1. RbP3 in I4/mcm: GGA-PBEsol lowest optical phonon at the zone centre (negative if imaginary) 14.40 cm⁻¹
2. V2Mo4C3 in P31m, no. 157: HSE formation energy -0.30 eV per atom
3. GaAgHf in P-6m2, no. 187, cell parameters taken from HfAgSi: DFT-LDA density of states within about 0.2 eV of the Fermi level 0.501 states/eV per atom, mean Fermi velocity 5.043 10⁵ m/s
4. Se4O9 in R-3, -3% biaxial strain in the (0001) plane, other dimensions held: vdW-DF3-opt1 computed band gap 1.68 eV
5. IrAg2CuAl4 in P3m1, -1.6% uniaxial strain along [11-20]: rev-vdW-DF2 density of states within about 0.2 eV of the Fermi level 0.230 states/eV per atom
6. AlTlLi2Se4 in I-4, no. 82, (001) plane strained biaxially by -3%, remaining dimensions unchanged: GGA-PBEsol lowest optical phonon at the zone centre (negative if imaginary) 47.21 cm⁻¹, mean electronic relative permittivity 6.801, long-wavelength refractive index (mean over directions) 2.608
7. Cd5SSeTe3 in R3m, no. 160, +1.6% axial strain in the [0001] direction: r²SCAN energy relative to the unstrained cell 1.439 meV/atom, uniaxial stress, positive in tension 0.911 GPa
8. ReCrB2 in Amm2: HISS lowest optical phonon at the zone centre (negative if imaginary) 188.8 cm⁻¹
9. cubic BAs in F-43m, no. 216, -3% axial strain in the [001] direction: DFT-LDA energy relative to the unstrained cell 9.774 meV/atom, uniaxial stress, positive in tension -7.604 GPa
10. TiSn3S3Se5 in P3m1: r2SCAN+rVV10 formation energy -0.70 eV per atom
11. Rb2VF4 in I4/mmm, +1% biaxial strain in the (001) plane, other dimensions held: DFT-LDA largest spin moment on one atom 2.589 μB
12. AgRu3NbTi in Amm2, no. 38: MACE-MPA-0 (machine-learned potential) bulk modulus 210 GPa